DFT results

At the DFT (LDA) level, Ba3Zr2Nb2O12 (space group R-3m) shows a me* of 0.50 m0.
According to DFT-PBEsol, AlAs6Ga4In (space group P3m1) has an average volume per atom of 23.6 A^3/atom.
According to DFT-PBE, the point defect Sb_Sn in S8Sn3Ti (space group R-3m) (1/12 substitution) has a substitution energy E_sub of 0.53 eV.
According to DFT (LDA), a sheet of SeTeTi (space group R3m) (thickness 1 layer) (remark: doubtful) has an E_vac − E_CBM of 5.50 eV.
According to DFT-PBE, ordered W0.25Mo0.75 (space group R-3m) has a lattice parameter a of 8.959 angstrom, a cell parameter along the c axis of 2.746 angstrom, a density ρ of 12.31 g/cm^3, a mean nearest-neighbor separation of 2.744 angstrom and a minimum distance between any two atoms of 2.744 angstrom.
At the DFT-PBEsol level, Hf3TiSi2Ge2 (space group Fmmm) shows a DOS near EF (about ±0.4 eV) of 0.532 states/eV per atom.
According to HSE03, the point defect N_Ge in ordered Si0.5Ge0.5 (space group Pnma) (1/16 substitution) (remark: doubtful) has a total spin moment ms of the cell of 0.417 Bohr magnetons and a maximum site-projected spin moment of 0.031 Bohr magnetons.
At the DFT-PBEsol level, a (0001)-oriented D019 Fe3Ga surface (space group P6_3/mmc) (6.2 Å slab) shows a net magnetic moment μ of 1.71 Bohr magnetons per atom.